According to r2SCAN+rVV10, a free-standing (010) film of 6 cation layers cut from monoclinic (P21/c) Hf0.5Zr0.5O2 (Hf and Zr in alternate planes, with 1 × (3 O replaced by 2 N) on each face per 27 Å² cell) (remark: not checked against measurements) has a percent change in the distance between cation planes 1 and 2 with respect to the bulk (counting from the side with the higher vacuum level) of -17.1 %, a percent change in the distance between cation planes 2 and 3 with respect to the bulk (counting from the side with the higher vacuum level) of 0.5 % and a percent change in the distance between cation planes 3 and 4 with respect to the bulk (counting from the side with the higher vacuum level) of -0.2 %.